First-principles data

crystal & symmetry & case & functional & result & experiment \\
\hline
trigonal ordered In0.25Ga0.75Se & P3m1, trigonal & -0.75% uniaxial strain along [11-20] & PBE+D3(BJ) & unit-cell edge length a 3.835 Å; unit-cell parameter c 16.09 Å; theoretical density 5.209 g cm⁻³; average nearest-neighbor distance ⟨d_NN⟩ 2.514 Å; shortest Se nearest-neighbour distance 2.493 Å; longest center-to-vertex distance in the Se coordination polyhedron 2.615 Å & - \\
ReO3-type tungsten trioxide & - & +1% biaxial strain in the (110) plane & PBE0@PBE & computed E_g 2.75 eV & unstrained WO3 (γ, monoclinic I): band gap = 2.6 eV (298 K) \\
monoclinic Fe3Ni3Se8 & C2/m, monoclinic & - & optB88-vdW & density of states N(E) averaged over approximately E_F ± 0.4 eV 0.808 states/eV per atom; spin polarization P close to the Fermi level -20.30 %; maximum site-projected spin moment 0.906 Bohr magnetons & - \\
Al4B3P7 & Cm & +1% biaxial strain in the (001) plane & RPBE & computed E_g 1.03 eV & - \\
orthorhombic NaCr4Bi12 & Immm, orthorhombic & - & DFT-PBE & maximum site-projected spin moment 3.110 Bohr magnetons & - \\
orthorhombic Fe3Co5 & Pmm2, orthorhombic & - & revTPSS & density of states N(E) averaged over approximately E_F ± 0.2 eV 0.769 states/eV per atom; spin polarization P close to the Fermi level -63.75 %; maximum site-projected spin moment 2.749 Bohr magnetons & - \\
SnZnO2 & Pm & at 12 GPa & PET-OMat-S+D3(BJ) (machine-learned potential) & volume 12.8 Å³/atom & - \\
CsTlF3 & Fm-3m & -1% biaxial strain in the (001) plane & DFT (LDA) & computed E_g 1.55 eV & - \\
Pb3ZrSn2O9 & Cm & on the lattice of Pb3ZrTi2O9 & DFT-PBEsol & lowest zone-centre optic mode frequency (negative when imaginary) -67.85 cm^-1 & - \\
hexagonal molybdenum diboride & P63/mmc, hexagonal & +0.75% uniaxial strain along [1-100] & DFT-PBEsol & density of states N(E) averaged over approximately E_F ± 0.4 eV 0.279 states/eV per atom; elastic strain energy 0.782 meV atom⁻¹; uniaxial stress (tension positive) 4.021 GPa & - \\
tetragonal MnFe6Co & P4/mmm, tetragonal & -1% biaxial strain in the (001) plane & DFT-PBE & unit-cell edge length a 5.616 Å; unit-cell parameter c 2.859 Å; theoretical density 8.266 g cm⁻³; average nearest-neighbor distance ⟨d_NN⟩ 2.443 Å; shortest Co nearest-neighbour distance 2.455 Å; longest center-to-vertex distance in the Co coordination polyhedron 2.455 Å & - \\
trigonal ordered SnS0.75Se1.25 & P3m1, trigonal & - & PBE+D3(BJ) & density of states N(E) averaged over approximately E_F ± 0.4 eV 0.385 states/eV per atom & - \\